Calculated properties

Na₂HCl (P4/mbm)
functional: HSE06@PBE
calculated smallest direct gap: 4.345 eV

YB₆ (Pm3̄m), lattice parameters set to LaB₆ values
functional: r²SCAN
density of electronic states g(E) within roughly 0.2 eV on either side of the Fermi level: 0.122 states/eV per atom

ZrCoH₃ (Cmcm), ferromagnetic
functional: rev-vdW-DF2
remark: doubtful
largest local magnetic moment (spin contribution): 0.185 Bohr magnetons

MgPbSSe (Pmm2)
functional: PET-OMAD-S (machine-learned potential)
VRH shear modulus G: 22.41 GPa
VRH Young's modulus: 55.74 GPa
polycrystalline Poisson's ratio ν (Hill average): 0.244
longitudinal sound velocity vl (polycrystalline): 3.411 km/s
transverse sound velocity vt of the polycrystalline aggregate: 1.986 km/s
Debye temperature ΘD from the average sound velocity: 224.2 K

Mg₂GeSiO₆ (R3)
functional: rigid-ion Morse (force field)
elastic modulus C44: 63.84 GPa
polycrystalline Poisson's ratio ν (Hill average): 0.302
longitudinal sound velocity vl (polycrystalline): 8.564 km/s
transverse sound velocity vt of the polycrystalline aggregate: 4.559 km/s
Debye temperature ΘD from the average sound velocity: 714.0 K

ordered Ge₀.₅Si₀.₅C (R3m), -1% biaxial strain parallel to (112̄0)
functional: optB88-vdW
volume: 11.2 Å3/atom

ordered Sn₀.₂₅Si₀.₇₅ (R3m), +1.5% [0001] uniaxial strain
functional: PBE
remark: doubtful: the gap is so narrow that the bands may be crossed or inverted
calculated smallest direct gap: 0.306 eV

ordered Zr₀.₅Ti₀.₅O₂ (I4̄m2), -1% biaxial strain parallel to (001)
functional: PBE
εzz (z normal to the (001) plane): 1.372 %

Al₃GaZn₂O₈ (Cm), -1.5% biaxial strain parallel to (010)
functional: LDA
strain energy per atom: 4.437 meV atom⁻¹
mean in-plane stress (negative in compression): -4.568 GPa

Ba₂SbTaS₆ (R3̄)
functional: HSE06@PBE
calculated smallest direct gap: 1.322 eV

Pb5S2Se2Te (Amm2)
functional: PBE
remark: doubtful: the gap is so narrow that the bands may be inverted
hole effective mass (harmonic mean over directions): 0.195 mₑ

ordered AlSb₀.₂₅P₀.₇₅ (P4̄3m), under uniaxial strain of +2% in the [001] direction, other dimensions fixed
functional: AM05
remark: without LO-TO splitting
maximum zone-center phonon frequency (no LO-TO splitting): 394 cm-1

ordered InSe₀.₅S₀.₅, 2D form
functional: PBEsol
calculated smallest direct gap: 1.841 eV

TiSSe, sheet, on the lattice of MoSSe
functional: PBE
remark: doubtful
electron work function: 5.56 eV

InBNP (P3m1)
functional: optB88-vdW
softest optical mode frequency at q = 0 (negative if unstable): 24.89 cm-1

LuY₂LaO₆ (Pm), shear strain of +4.5% between the [001] and [010] directions
functional: PBEsol
electron effective mass m*: 1.13 mₑ